With r2SCAN on r2SCAN+rVV10 geometries, we obtain for an O atom (in C4H13HfN2O; bonded to H and Hf, and to Hf of the surface) of the adsorbed product of the step O-Hf(NMe2)3* + H2O → O-Hf(NMe2)2(OH)* + HNMe2 (earlier: Hf(NMe2)4 binds at O-H and loses NMe2 as HNMe2) on hydroxylated monoclinic HfO2(001), with 7.6 bridging OH per nm² (coverage 0.95 per nm²) (remark: the product may have lower forms) a Bader charge on O in the ground state of -1.32 e, a net Bader charge of the core-ionized oxygen atom, core-hole charge included of -0.82 e and a Bader electrons gained by the adsorbate upon core-hole creation (overestimates the charge transfer) of 0.20.